{"compound": "hexagonal AlAgO2(10-10)", "space_group": "P63/mmc", "system": "12.5 Å thick film", "method": "r2SCAN+SOC", "ionization potential [eV]": 5.31}
{"compound": "monoclinic AgScF4(010)", "space_group": "P21/c", "system": "5.2 Å thick film", "method": "PBEsol", "ionization potential [eV]": 6.80}
{"compound": "monoclinic MnCaCl4", "space_group": "P2/m", "system": "nanosheet, 2 monolayers", "method": "r²SCAN", "ionization potential [eV]": 7.00}
{"compound": "MnFe2F8", "space_group": "I-42m", "system": "(101) surface, 13.0 Å film", "method": "HISS", "remark": "not the ground state; doubtful: this k-mesh is coarse for a metal", "ionization potential [eV]": 9.97}
{"compound": "orthorhombic CsHO(100)", "space_group": "Pnma", "system": "11.0 Å thick film", "method": "HSE06", "ionization potential [eV]": 4.49}
{"compound": "monoclinic Sb4S3Te3", "space_group": "P2/m", "system": "nanosheet, 2 monolayers", "method": "LDA", "ionization potential [eV]": 5.11}
{"compound": "orthorhombic Ga2BAs2Sb(100)", "space_group": "Imm2", "system": "7.8 Å thick film", "method": "r²SCAN", "ionization potential [eV]": 5.26}
{"compound": "CsH2N", "system": "thin film exposing the (110) face, ca. 10 Å thick, in the ordered crystal's own setting, outermost H sites occupied by Li", "method": "HSE06", "ionization potential [eV]": 1.73}
{"compound": "CdNaRbO2", "system": "thin film exposing the (001) face, ~7 Å thick, indexed on the ordered crystal's axes", "method": "r²SCAN", "ionization potential [eV]": 3.84}
{"compound": "Al2PAs", "system": "thin film exposing the (110) face, approx. thickness 8 Å, Sb instead of the outermost As", "method": "SCAN+rVV10", "ionization potential [eV]": 5.58}
{"compound": "Ca3N2", "space_group": "P-3m1", "system": "(10-11) surface, 8.9 Å film", "method": "HSE06", "ionization potential [eV]": 2.81}
{"compound": "Zr2Hf3Se10", "system": "Sn at the Zr position in a sheet, site fraction 1/4", "method": "HSE06", "ionization potential [eV]": 6.28}
{"compound": "tetragonal SnCd2SiP4(100)", "space_group": "I-4", "system": "8.6 Å thick film", "method": "PBEsol", "ionization potential [eV]": 5.06}
{"compound": "Mg2TaN3", "space_group": "Cmc21", "system": "(100) surface, 10.1 Å film", "method": "optB86b-vdW", "ionization potential [eV]": 4.90}
{"compound": "monoclinic Al3GaP2Sb2(010)", "space_group": "Cm", "system": "10.3 Å thick film", "method": "r²SCAN", "ionization potential [eV]": 5.38}
{"compound": "RhBr3", "system": "nanosheet", "method": "r²SCAN", "ionization potential [eV]": 6.45}
{"compound": "orthorhombic ZnCdO2(010)", "space_group": "Cmc21", "system": "12.6 Å thick film", "method": "HSE06", "ionization potential [eV]": 6.07}
{"compound": "orthorhombic CdCaBaPAs(100)", "space_group": "Cmc21", "system": "6.5 Å thick film", "method": "r²SCAN", "ionization potential [eV]": 3.70}
{"compound": "orthorhombic KCN(001)", "space_group": "Pmmn", "system": "21.1 Å thick film", "method": "PBEsol", "ionization potential [eV]": 6.37}
{"compound": "trigonal AlPSiS", "space_group": "P3m1", "system": "nanosheet, 3 monolayers", "method": "HLE16", "remark": "doubtful", "ionization potential [eV]": 7.59}
{"compound": "monoclinic Bi2O2Se(001)", "space_group": "C2/c", "system": "8.6 Å thick film", "method": "HISS", "ionization potential [eV]": 6.60, "observed": "Bi2O2Se (I4/mmm): ionisation energy = 5.1 eV (n-type, valence band level)"}
{"compound": "tetragonal VCs2F4(100)", "space_group": "I4/mmm", "system": "6.3 Å thick film", "method": "r2SCAN+D3(BJ)-ATM", "remark": "not the ground state", "ionization potential [eV]": 1.33}
{"compound": "orthorhombic Ag2TeS(100)", "space_group": "Cmc21", "system": "11.1 Å thick film", "method": "PBEsol", "ionization potential [eV]": 4.71}
{"compound": "orthorhombic antiperovskite Sr3SiO(100)", "system": "14.1 Å thick film", "method": "PBEsol", "ionization potential [eV]": 1.84}